{"formula": "In2Rb2Sb3", "sg": "P2_1/c", "xc": "r²SCAN+rVV10", "calculated least direct gap [eV]": 1.21, "calculated band gap with spin-orbit coupling [eV]": 1.08}
{"formula": "Tl2LaPrS4", "sg": "P2/m", "xc": "HSE06", "remark": "4f levels left out", "calculated least direct gap [eV]": 2.47, "calculated band gap with spin-orbit coupling [eV]": 2.32, "calculated least direct gap with spin-orbit coupling [eV]": 2.48}
{"formula": "Na4PuO4", "sg": "C2/m", "xc": "HSE06", "calculated least direct gap [eV]": 2.64}
{"formula": "SbOCl", "sg": "P21/c", "xc": "HSE06", "calculated least direct gap [eV]": 4.25, "calculated band gap with spin-orbit coupling [eV]": 4.12, "calculated least direct gap with spin-orbit coupling [eV]": 4.12}
{"formula": "KO3Ru", "sg": "R-3", "xc": "HSE06", "calculated least direct gap [eV]": 2.20}
{"formula": "Li2MnI5", "sg": "Cm", "xc": "HSE06", "calculated least direct gap [eV]": 0.65}
{"formula": "Fr2I6Zr", "sg": "Fm-3m", "xc": "r²SCAN+rVV10", "calculated least direct gap [eV]": 2.06, "calculated band gap with spin-orbit coupling [eV]": 1.86, "calculated least direct gap with spin-orbit coupling [eV]": 1.90}
{"formula": "KNbSe2", "sg": "P6_3/mmc", "xc": "HSE06", "calculated least direct gap [eV]": 1.37, "calculated band gap with spin-orbit coupling [eV]": 1.19}
{"formula": "C25H28O4", "sg": "P1", "xc": "HSE06", "calculated least direct gap [eV]": 4.41, "calculated band gap with spin-orbit coupling [eV]": 4.33}
{"formula": "FeLi2O4Ti", "sg": "Cc", "xc": "HSE06", "calculated least direct gap [eV]": 1.52}
{"formula": "NbMnFeSi", "sg": "F-43m", "xc": "HSE06", "calculated least direct gap [eV]": 1.28, "calculated band gap with spin-orbit coupling [eV]": 0.91, "calculated least direct gap with spin-orbit coupling [eV]": 1.20}
{"formula": "Br6CaRbSb", "sg": "P312", "xc": "HSE06", "calculated least direct gap [eV]": 3.73, "calculated band gap with spin-orbit coupling [eV]": 3.44, "calculated least direct gap with spin-orbit coupling [eV]": 3.44}
{"formula": "K2NF7", "sg": "P-1", "xc": "r2SCAN", "calculated least direct gap [eV]": 2.60}
{"formula": "Mg2MoO6W", "sg": "P1", "xc": "HSE06", "calculated least direct gap [eV]": 1.55}
{"formula": "Cl3H9InN3", "sg": "P-1", "xc": "HSE06", "calculated least direct gap [eV]": 5.51, "calculated band gap with spin-orbit coupling [eV]": 5.49}
{"formula": "BCsO2", "sg": "R-3c", "xc": "HSE06", "calculated least direct gap [eV]": 5.51, "calculated band gap with spin-orbit coupling [eV]": 5.50}